Computed values

| Compound | Case | Method | Remark | Thermodynamic charge-state transition energy (+1/0) from the valence band top of Si0.75Ge0.25 [eV] |
|---|---|---|---|---|
| O vacancy with added F near the interface of SiO2 on Si0.75Ge0.25(001) strained to Si | 0.4 Å from interface 1 on the amorphous SiO2 side | r2SCAN | one site in one model; its depth differs with its charge; the same calculation in HSE06 missed its lab check | 0.23 |